At the HSE06 level, a nitrogen dangling bond with two Ga neighbours and one Al neighbour plus an added H atom, near the interface of Si₃N₄ grown on the polar faces of Al₀.₂₅Ga₀.₇₅N (1.1 Å inside Al₀.₂₅Ga₀.₇₅N from interface 2, Si₃N₄/Al₀.₂₅Ga₀.₇₅N on the (0001̄) N face) (remark: one site in one model; a lower structure may be missing; not checked against measurements) shows a binding energy (positive if bound) relative to interstitial H 5.8 Å into the Al0.25Ga0.75N (Fermi level at the VBM of Al0.25Ga0.75N) of 0.85 eV, a binding energy (positive if bound) relative to interstitial H 5.8 Å into the Al0.25Ga0.75N (Fermi level at mid-gap of Al0.25Ga0.75N) of 2.37 eV and a binding energy (positive if bound) relative to interstitial H 5.8 Å into the Al0.25Ga0.75N (Fermi level at the CBM of Al0.25Ga0.75N) of 1.44 eV.